compound; system; functional; remark; maximum possible log10 k∞ at 200 °C, k∞ in s⁻¹; maximum possible log10 k∞ at 300 °C, k∞ in s⁻¹; maximum possible log10 k∞ at 400 °C, k∞ in s⁻¹
gas-phase reaction V(OiPr)4 → V(OiPr)3 + OiPr; -; a collision-limit estimate on ωB97M(2)//PBE0-D3(BJ); not checked against measurements; -20.0; -12.7; -7.7
gas-phase reaction Ir(MeCp)(C4H6) → Ir(MeCp) + butadiene; C4H6: butadiene; a collision-limit estimate on CCSD(T)//PBE0-D3(BJ); not checked against measurements; -30.0; -21.1; -14.8